Simulation summary

1. Cd$_{12}$S$_{10}$TeSe in #1: MS2 (remark: doubtful: it includes the strain energy of another functional's geometry) enthalpy of mixing ΔH$_{mix}$ from the Cm end members Cd$_6$S$_5$Se and Cd$_6$S$_5$Te 0.016 meV/atom